Calculations on Ru<sub>2</sub>Ni<sub>3</sub>PtAl<sub>6</sub> [P4/mmm] with DFT-r2SCAN yield a mean density of states in a window of roughly ±0.4 eV centred on E<sub>F</sub> of 0.361 states/eV per atom.
With HSEsol, we obtain for a neutral tin-site vacancy (next to 4 Cu) in Au<sub>2</sub>Cu<sub>3</sub>InSn<sub>6</sub> [Cm] (cell size N<sub>atoms</sub> = 36) a mean density of states in a window of roughly ±0.4 eV centred on E<sub>F</sub> of 0.333 states/eV per atom.